{"formula": "Zr2Ni12Si7", "sg": "P-3", "case": "Sb substituting for Si (6-fold site), 1 in 14", "xc": "DFT (LDA)", "near-Fermi-level density of states (DOS, window half-width ≈ 0.4 eV) [states/eV per atom]": 0.553}
{"formula": "Rh-Sn compound RhSn2", "sg": "I4/mcm", "case": "nickel dopant on a tin site, site fraction 1/16", "xc": "DFT (LDA)", "near-Fermi-level density of states (DOS, window half-width ≈ 0.4 eV) [states/eV per atom]": 0.495}
{"formula": "YPd3Ga4", "sg": "P4/mmm", "case": "Si substituting for Ga, 1 in 16", "xc": "DFT (PBEsol)", "near-Fermi-level density of states (DOS, window half-width ≈ 0.4 eV) [states/eV per atom]": 0.461}
{"formula": "Sc-Pd-Ni compound ScPd2Ni", "sg": "P4/mmm", "case": "copper dopant on a nickel site, doped with 12.5% copper", "xc": "hybrid DFT (HSE06)", "near-Fermi-level density of states (DOS, window half-width ≈ 0.4 eV) [states/eV per atom]": 0.283, "spin polarization P close to the Fermi level [%]": -10.90, "highest spin moment of any atom [Bohr magnetons]": 0.961}